| Compound | Space group | Case | Functional | Remark | Result |
|---|---|---|---|---|---|
| InGaZnO4 | P2/m | aluminum–oxygen complex (Al_Zn–O_i), Ga and Zn ordered in rows, charge -1, C1 symmetry, local vibrational mode: the 5th highest of 5 found about its light atoms, mostly of atoms other than the defect's O and Al | DFT-r2SCAN | its lab check passed, but had no case like this; further local modes may be missing; may lie within the host's longitudinal optical band | wave number within the harmonic approximation 737 1/cm; harmonic LVM frequency with the defect's ¹⁶O replaced by ¹⁸O 735 1/cm; ω_harm (¹⁶O→¹⁸O, one O at 1.89 Å from defect Al) 721 1/cm |
| monoclinic Ga2O3 | - | calcium–hydrogen complex (Ca_Ga–H_i), charge 0, at a 6-fold site of Ga, C1 symmetry, local vibrational mode: the 2nd highest of 3, a bend or wag of H across its bond to O | DFT-r2SCAN | - | wave number within the harmonic approximation 1316 1/cm; harmonic wavenumber for a supercell of 80 lattice sites with single-k-point sampling 1322 1/cm; harmonic frequency with the defect's H replaced by D 952 1/cm; ω_harm (¹⁶O→¹⁸O, one O at 1.00 Å from defect H) 1314 1/cm |
| β-Si3N4 | P63/m | carbon–hydrogen complex (C_N–H_i), charge 0, Cs symmetry, local vibrational mode: the 2nd highest of 2, a bend or wag of H across its bond to C | PBEsol at r2SCAN's lattice | may lie within the host's longitudinal optical band | wave number within the harmonic approximation 1129 1/cm |
| Si | - | gold–carbon complex (Au_Si–C_i), charge -2, Cs symmetry, local vibrational mode: the highest of 2 | RPBE at r2SCAN's lattice | - | harmonic wavenumber for a supercell of 64 lattice sites with single-k-point sampling 982 1/cm |
| Pt(111), with a quarter layer of O in fcc hollows (2×2) | - | band of the symmetric Pt-O stretch of O bonded to three Pt (4 modes per cell), simulation cell of 1.1 nm² | rev-vdW-DF2 | such values missed their lab check in r2SCAN+rVV10 | harmonic band position averaged over modes with intensities as weights 483 1/cm |
| gaseous H2S2 | - | name: disulfane | ωB97X-D3(BJ) | - | harmonic frequency 1 of 6 (lowest to highest) 462 1/cm; harmonic frequency 2 of 6 (lowest to highest) 554 1/cm; harmonic frequency 3 of 6 (lowest to highest) 929 1/cm; harmonic frequency 4 of 6 (lowest to highest) 931 1/cm; harmonic frequency 5 of 6 (lowest to highest) 2719 1/cm; harmonic frequency 6 of 6 (lowest to highest) 2721 1/cm |
| monoclinic HfO2 | - | tin–hydrogen complex (Sn_Hf–H_i), charge -1, C1 symmetry, local vibrational mode: the highest of 3 | DFT-r2SCAN | - | wave number within the harmonic approximation 1451 1/cm; harmonic frequency with the defect's H replaced by D 1042 1/cm |
| HfZrO4 | Pc | C on O's site next to interstitial H, polar orthorhombic phase, Hf and Zr in alternate (001) planes, charge +3, at a 3-fold site of O, C1 symmetry, local vibrational mode: the highest of 5, mainly a stretch of C-H | HSE06 at r2SCAN's lattice | the structure may be metastable in r2SCAN | wave number within the harmonic approximation 3044 1/cm |
| anatase (TiO2) | - | aluminum–hydrogen complex (Al_Ti–H_i), charge 0, C1 symmetry, local vibrational mode: the highest of 2, mainly a stretch of O-H | DFT-r2SCAN | - | wave number within the harmonic approximation 3578 1/cm; harmonic frequency with the defect's H replaced by D 2601 1/cm; ω_harm (¹⁶O→¹⁸O, one O at 0.98 Å from defect H) 3567 1/cm |
| α-quartz SiO2(0001) with 9.7 geminal silanols per nm² | - | band of the bend of OH bonded to Si (the higher in wavenumber of 2 such; 7 modes per cell), 1.4 nm² cell | DFT-PBEsol | such values missed their lab check in r2SCAN+rVV10 | harmonic band position averaged over modes with intensities as weights 1098 1/cm |
| C | Fd-3m | arsenic–hydrogen complex (As_C–H_i), charge 0, C3v symmetry, local vibrational mode: the 2nd highest of 2, 2-fold degenerate | RPBE at r2SCAN's lattice | - | wave number within the harmonic approximation 1852 1/cm |
| NH2/H-terminated AlN(10-10) (one NH2 on each surface Al, one H on each surface N) | - | gain peak (mostly the antisymmetric deformation of CH3 bonded to Si) in the infrared difference spectrum (after less before, reacting groups only, field normal to the surface, 20 cm-1 line width) of the step N-H* + SiMe3(NMe2) → N-SiMe3* + HNMe2, simulation cell of 0.9 nm² | r2SCAN+rVV10 | the product may have lower forms | wave number (harmonic) 1457 1/cm |
| 4H-SiC | - | carbon–phosphorus complex (C_Si–P_Si), 4H polytype, charge +1, C1 symmetry, local vibrational mode: the highest of 7, mostly of atoms other than the defect's C and P, in a phonon gap | DFT-r2SCAN | its lab check passed, but had no case like this | wave number within the harmonic approximation 717 1/cm |
| hafnon (HfSiO4) | - | vacancy–hydrogen complex (Va_O–H_i), charge -1, C1 symmetry, local vibrational mode: the 2nd highest of 2 | DFT-r2SCAN | may lie within the host's longitudinal optical band | wave number within the harmonic approximation 1174 1/cm; ω_harm (¹⁶O→¹⁸O, one O at 2.17 Å from defect H) 1168 1/cm |
| 2H-MoS2 | - | hydrogen at an interstitial site (H_i), 2H polytype, at the measured lattice, charge 0, Cs symmetry, local vibrational mode: the 2nd highest of 3, a bend or wag of H across its bond to S | DFT-HSE06 | - | wave number within the harmonic approximation 649 1/cm |
| pristine Ru(0001) slab | - | band of the wag of CH2 bonded to C and S (mixed with the rock of CH3 bonded to C; one mode per cell) at the reacting site after the step EtSH → SEt* + H* (EtSH dissociates at a bond to H), simulation cell of 1.0 nm² | DFT-PBEsol | such values missed their lab check in r2SCAN+rVV10; the product may have lower forms | wave number (harmonic) 1180 1/cm |